Simulation summary

harmonic transition-state theory on rev-vdW-DF2 run on reaction Ru(acac)2(CO)2* → Ru(CH3C(O)CHC(CH2)O)(acac)(CO)2* + H* on Ru(10-15), acac: acetylacetonate (remark: this method missed its lab check on barriers) finished: log₁₀ of the forward rate constant kf (s⁻¹) at 200 °C = 10.6, log₁₀ of the forward rate constant kf (s⁻¹) at 300 °C = 10.9, log₁₀ of the forward rate constant kf (s⁻¹) at 400 °C = 11.1, log10 of the reverse reaction rate per site in s⁻¹ at unit coverages and 300 °C = -9.5, log₁₀ of the surface reaction probability per collision from the gas phase at 300 °C = 0.0
rev-vdW-DF2 run on parallel-stacked bilayer InSe in the AbbA BccB configuration, sites labeled bottom to top, uppercase for anions, external vertical field D/ε0, upward taken as positive, frozen geometry, potential in the vacuum above minus that below, external linear potential removed (remark: not checked against measurements) finished: potential step ΔV under a vertical field of -2 V/nm = -2977.7 mV, potential step ΔV under a vertical field of -1 V/nm = -1493.2 mV, potential step ΔV under a vertical field of -0.4 V/nm = -603.0 mV, potential step ΔV under a vertical field of 0 V/nm = -9.4 mV, potential step ΔV under a vertical field of 0.4 V/nm = 584.1 mV, potential step ΔV under a vertical field of 1 V/nm = 1474.3 mV
a collision-limit estimate on PBE0-D3(BJ) run on gas-phase reaction GeH2(PH3) → GeH2 + PH3 (remark: not checked against measurements) finished: upper bound on log10(k∞/s⁻¹) at 200 °C = 5.7, upper bound on log10(k∞/s⁻¹) at 300 °C = 7.6, upper bound on log10(k∞/s⁻¹) at 400 °C = 8.9
HSE06-D3//r2SCAN+rVV10 run on 2,2,6,6-tetramethyl-3,5-heptanedione (enol) adsorbed on amorphous Al2O3 with 7.2 OH per nm², adsorbed as the whole molecule, 0.45 per square nanometre (remark: not checked against measurements; one small patch, and a learned potential made the glass; the surface is metastable, as it has a lower form) finished: adsorption energy E_ads (negative = exothermic) = -1.47 eV
r2SCAN+rVV10 run on wurtzite-structure AlN with 6.25% cation-site occupancy by hafnium and 2.08% charge-compensating metal-site vacancies, (0001) growth plane, -2% biaxial strain, disorder represented by a single quasi-random Al44Hf3N48 supercell (remark: the same calculation in HSE06 missed its lab check) finished: calculated energy band gap (counting any defect levels) = 3.16 eV
HSE06 on r2SCAN geometries run on amorphous indium gallium zinc oxide with an atomic ratio of In:Ga:Zn = 4:2:3, Zn atom (bonded to 4 O at 1.92 to 2.08 Å), defect-free quenched configuration #1 (remark: such values missed their lab check; a learned potential made the glass; the sign means little, as η is near 1) finished: C_Q (e²qQ/h) of ⁶⁷Zn = 20.8 MHz
RPBE//r2SCAN+rVV10 run on W(110) with a terrace Cl coverage of 5.3 nm⁻², etch step *WO2 + *Cl → WO2Cl(g) (the W is an adatom, and takes Cl from the terrace), cell area 1.13 nm² (remark: not checked against measurements; the open-shell product is less sure) finished: reaction energy with the separated products as the final state = 3.32 eV, E_des(product) = 3.32 eV, E_des of the product from its lowest-energy adsorbed state found = 3.79 eV
LAK on r2SCAN geometries run on amorphous In-Ga oxide (In:Ga = 1:5), O atom (bonded to 3 Ga; 3.33 Å from the defect) at an O vacancy holding two H (charge +2; as one H on metal and a hydroxyl; the missing O was bonded to 3 Ga; nearest metals Ga at 2.0 Å, Ga at 2.2 Å, Ga at 2.6 Å, Ga at 3.2 Å and Ga at 3.4 Å) (remark: such values missed their lab check; a learned potential made the glass) finished: electric quadrupole coupling constant C_Q of the O-17 nucleus = -4.20 MHz